With DFT (LDA), we obtain for a (100)-oriented surface of CrIr2Rh [I4/mmm, tetragonal] (3.8 Å film) a density of states within about 0.2 eV of the Fermi level of 1.588 states/eV per atom.
Calculations on the (001) surface of Co4AgSe8 [F-43m] (5.0 Å film) with DFT-r2SCAN yield a calculated band gap of 0.00 eV.
With DFT-PBEsol, we obtain for neutral Si_W (3-fold site) in WTi2C2Si [P3m1, trigonal] (48-atom cell, from the pure elements) a formation energy of 1.63 eV.
With HISS, we obtain for the (010) surface of IrCo [Pnma] (8.4 Å film) (remark: doubtful: it includes the strain energy of another functional's geometry) a surface energy of 1.32 J/m2.
Calculations on a (100)-oriented surface of ScNiCu [Cmcm, orthorhombic] (3.9 Å film) with DFT-r2SCAN yield a calculated band gap of 0.00 eV.
With LDA+SOC, we obtain for A15 Nb3Ge a density of states within about 0.4 eV of the Fermi level of 1.142 states/eV per atom.
With DFT-PBEsol, we obtain for InAl2Sb3 [Cc, monoclinic] a volume of 30.8 Å³/atom.
Calculations on a neutral Sc vacancy in Sc2NiIn8 [P4/mmm] (33-atom cell, from the pure elements) with DFT-HSE06 (remark: doubtful: it includes the strain energy of another functional's geometry) yield a formation energy of 1.50 eV.
With HSEsol+SOC, we obtain for a (100) slab of NbIr2Cu (about 8 Å thick ({110} on the underlying tetragonal axes), with Zn for the outermost Cu) a work function of 4.71 eV.
Calculations on LaPtI [P-3m1, trigonal] with r2SCAN+D3(BJ) yield an electron effective mass of 1.32 m_e.
With r2SCAN+D3(BJ), we obtain for neutral Y_Cu in YCuF6 [R-3, rhombohedral] (32-atom cell) a net spin moment of the cell of 6 μB and a largest spin moment on one atom of 1.264 μB.
With DFT-r2SCAN, we obtain for CdZn5O6 [C2/m, monoclinic] a calculated widest gap near the Fermi level of 1.111 eV and a calculated gap between filled and empty levels of 1.111 eV.
Calculations on SrCa2Ag9 [C2/m] with OFR2 yield a density of states within about 0.4 eV of the Fermi level of 0.413 states/eV per atom.
With SevenNet-l3i5+D3(BJ) (machine-learned potential), we obtain for a neutral P vacancy (site 2 of 4) in CdAl4P4Se [R3m] (40-atom cell, from the pure elements) a formation energy of 4.19 eV.
With r2SCAN+rVV10, we obtain for Sc2GeSb2Te7 [P-3m1, trigonal] a lattice constant a of 4.200 Å and a lattice constant c of 24.17 Å.
Calculations on a (11-20)-oriented surface of LaNiO6I [P312, trigonal] (10.4 Å film) with SOGGA yield an ionization potential of 5.52 eV.